Task: estimate the r²SCAN+rVV10 result for tetragonal CsF₄RbSn [I4mm].
Answer: formation enthalpy -2.74 eV atom⁻¹

Q: What does r²SCAN+U give for tetragonal CaCu₂F₆ [I4/mmm]?
A: The formation enthalpy is -2.61 eV atom⁻¹.

Task: estimate the DFT-r2SCAN result for La3Mg2Au3Sn [Amm2].
Answer: formation enthalpy -0.81 eV atom⁻¹

Task: estimate the DFT-r2SCAN result for CaCu3P2 [C2/m].
Answer: formation enthalpy -0.57 eV atom⁻¹